First-principles data

| Crystal | Case | Theory | Remark | Result |
|---|---|---|---|---|
| Si–N bond cleavage in the silicon nitride cluster model Si(NHSiH3)2F-NHSiH3 by F⁻ with NH4⁺ in aqueous solution | 3 extra explicit H2O, [preassociated etchant] = 1 M, associative mechanism | ωB97M-V/C-PCM//B3LYP-D4 | this method missed its lab check; the change with temperature is unreliable; ωB97M-V's Si-N barriers are far below those from measured etch rates | log10 of the per-bond transition state theory rate in s⁻¹ at 80 °C with 1 M preformed etchant complex 4.0 |
| wurtzite gallium nitride | sulfur-on-nitrogen substitution, +1 charge state, 1 × 10²⁰ defects per cm³, excluding phonon scattering by free carriers | HSE06 (partly with r2SCAN force constants) + T-matrix and Boltzmann transport | the same calculation in r2SCAN missed its lab check on dopants that give free carriers; the defect's scattering is probably a little low | average rate of phonon scattering by defects at 1 THz 0.019 ns⁻¹; average rate of phonon scattering by defects at 1.5 THz 0.12 ns⁻¹; average rate of phonon scattering by defects at 2 THz 0.48 ns⁻¹; average rate of phonon scattering by defects at 3 THz 6.4 ns⁻¹; average rate of phonon scattering by defects at 4 THz 79 ns⁻¹; average rate of phonon scattering by defects at 6 THz 42 ns⁻¹ |
| polar orthorhombic (Pca21) ZrO2 with Be on 6.25% of the cation sites and compensating vacancies on 3.12% of the O sites | stress-free, one quasi-random Zr30Be2O62 cell | PBEsol | - | orientationally averaged static dielectric constant, clamped cell 24.4; κ along the long axis a (static, fixed strain) 21.4; κ along b (static, fixed strain) 26.0; static k value along the polar c axis at fixed strain 25.7 |
| initially bare TiN(100), after adsorbing 5.6 Cl per nm² | 0.71 nm² cell | r2SCAN+rVV10 | - | number of broken back bonds per cell 0.0 |
| clean, 2×1-reconstructed (001) face of silicon | band of the antisymmetric N-H stretch of NH2 bonded to Si (one mode per cell) at the reacting site after the step NH3(g) → NH2* + H* (at the two atoms of one dimer (bare Si and bare Si)), 2.4 nm² surface cell | PBEsol | the product may have lower forms | d_avg of the bonds involved in the stretching mode 1.020 Å |
| amorphous InGaZnO4 of low density (4.75 g/cm³) | O atom (bonded to 1 Ga and 2 Zn; 3.83 Å from the defect) at interstitial H (charge -1; as H on metal; nearest metals Ga at 1.6 Å, Ga at 3.3 Å, Zn at 3.5 Å, Zn at 3.5 Å and Ga at 3.6 Å) | HSE06 on r2SCAN geometries | such values missed their lab check; a learned potential made the glass; usually not the lowest form at this charge; includes a lasting rearrangement of the glass | ¹⁷O QCC (C_Q) 4.64 MHz |
| (0001) LaF3 | reaction LaI3* → La vacancy + LaI3(g) at a top La atom (originally bonded to 9 F), 1.33 nm² supercell | HSE06-D3(BJ)//r2SCAN+rVV10 | not checked against measurements | energy required for desorption of the etch product 7.01 eV |
| low-cristobalite SiO2(101) with 4.9 single silanol groups per square nanometre | reaction O-HfCl3* + glycol → O-HfCl2(OCH2CH2OH)* + HCl (co-reactant's ligand exchange; following O-H* + HfCl4 → O-HfCl3* + HCl; the grafted Hf is bonded to one O and one OH of the surface), 1.63 nm² supercell | transition-state theory on r2SCAN+rVV10 | this method missed its lab check on barriers; a lower path may exist; the products lie above the transition state | log10[k(100 °C)/s⁻¹], starting from the adsorbed state 3.3; log10[k(200 °C)/s⁻¹], starting from the adsorbed state 5.2; log10[k(300 °C)/s⁻¹], starting from the adsorbed state 6.5; log10[k(400 °C)/s⁻¹], starting from the adsorbed state 7.3 |